Calculated properties

r2SCAN ΔSCF on r2SCAN+rVV10 geometries run on hydroxylated m-ZrO2(-111) at a bridging OH coverage of 4.5 nm⁻², C atom (in C9H24HfN3; bonded to 3 H and N; one of 3 alike) of the adsorbed product of the step O-H* + Hf(NEtMe)4 → O-Hf(NEtMe)3* + HNEtMe, coverage 0.75 × 10¹⁴ cm⁻² (remark: not checked against measurements; the product may have lower forms) finished: carbon 1s core-level shift (CLS) from the C site with 3 H and one N as nearest neighbours in an isolated Hf(NEtMe)4 molecule = -0.46 eV, initial-state term ΔE_init of the C 1s binding-energy shift from C with 3 H and one N as nearest neighbours in Hf(NEtMe)4 vapour = 0.30 eV, contribution of final-state effects to the C 1s XPS shift relative to carbon bonded to 3 H and N in gaseous tetrakis(ethylmethylamido)hafnium = -0.76 eV
PBE0-D3(BJ)//ωB97X-D3(BJ) run on the gas-phase ion-pair formation e⁻ + ZrCl4(SMe2) → ZrCl3(SMe2)⁺ + Cl⁻ + e⁻ (remark: not checked against measurements) finished: 0 K thermochemical threshold energy = 7.25 eV
CCSD(T)//PBE0-D3(BJ) run on gas-phase reaction TiH2 → TiH + H (remark: not checked against measurements; a large T1 diagnostic) finished: BDE_298 = 277.0 kJ mol⁻¹
r2SCAN+rVV10 run on Mo(110) with a terrace F coverage of 8.0 nm⁻², etch step *MoF3 + *F → MoF4(g) (the Mo is an adatom, and takes F from the terrace), in-plane supercell area: 1.12 nm2 finished: q_TS(F) of the reacting atom (Bader) = -0.73 e
r2SCAN-D4/SMD//B3LYP-D4 with no outer waters run on complexation of aqueous [Zr(OH)4(H2O)2] by H3PO4 to form [Zr(HPO4)(OH)2(H2O)3] with loss of H2O, ligand, in any protonation state: phosphate (remark: not checked against measurements, and ωB97M-V/SMD's mean absolute error on binding constants is 8.1 log units) finished: decadic logarithm of K_eq at 25 °C = 10.6
PBEsol + Boltzmann transport with electron-phonon scattering run on half-Heusler MgPtSb (remark: the same calculation in r2SCAN missed its lab check) finished: ρ_ph(295 K) = 11.8 uOhm cm, EMFP at 295 K (ρλ product / phonon-limited resistivity) = 9.69 nm
HSE06 on r2SCAN+rVV10 geometries run on Lu-Nb co-doped m-ZrO2 (P21/c), 3.12 cat% Lu and 3.12 cat% Nb, zero stress, one Zr30LuNbO64 special quasirandom structure (SQS) (remark: not checked against measurements) finished: energy above the polar orthorhombic phase (Pca2_1) = -59.6 meV per formula unit
RPBE ΔSCF on r2SCAN+rVV10 geometries run on bare Ru(0001), surface Ru atom (bonded to 9 Ru, and to Mo of the adsorbate; 0.1 Å above the adsorbate-free surface's top heavy atom) beside the adsorbed product of the step MoO2Cl2 → MoOCl2* + O*, coverage 0.99 per nm² (remark: its lab check passed, but had no case like this; the product may have lower forms) finished: Ru 3d5/2 binding energy (referenced to the Fermi level, calibrated to one measured line) = 279.86 eV, XPS chemical shift of Ru 3d5/2 from the substrate component = -0.13 eV
LAK on r2SCAN geometries run on GaAs (F-43m) at 6.25% Zn occupancy of the Ga site (1.4×10²¹ Zn atoms per cm³), periodic charge-neutral doping, pristine r2SCAN lattice constants, SOC not included (remark: not checked against measurements) finished: hole Fermi energy (E_v − E_F) with the acceptors replaced by host atoms and their holes compensated by jellium = 0.340 eV
CCSD(T)//PBE0-D3(BJ) run on the gas-phase reaction GeCl3(NHiPr) → GeCl3 + NHiPr (remark: not checked against measurements) finished: BDE_298 = 342.3 kJ mol⁻¹
ωB97M-V//ωB97X-D3(BJ) run on the gas-phase dissociation MoOCl(OH)⁻ → MoO(OH)⁻ + Cl (remark: not checked against measurements) finished: dissociation energy at 0 K = 4.97 eV
rev-vdW-DF2 run on N(ads) on the Cu (111) facet, 2.0 N/nm², most stable site finished: max. host atom displacement = 0.14 Å, deformation energy E_def of the host lattice = 0.13 eV